Crystal  Symmetry  Theory  Formation energy per atom [eV per atom]  observed
monoclinic SnO(SeO4)  #15  r2SCAN+rVV10  -1.11  -
Ni3Rh2O6  C2/m  r2SCAN+U  -1.03  -
KNaBiS2  P-1  r2SCAN+rVV10  -0.93  -
tetragonal YScAl intermetallic  #139  r2SCAN  -0.32  -
monoclinic SiO2  #12  r2SCAN+rVV10  -3.03  SiO2 (quartz, P3121): formation enthalpy = -217.5 kcal/mol (298 K)
rhombohedral LaZr3C2N2  #166  r2SCAN  -1.38  -
monoclinic Pd2Pt4Au3 intermetallic  #12  r2SCAN  -0.03  -
hexagonal In2Ta4N3 (indium tantalum nitride)  #187  HSEsol  -0.86  -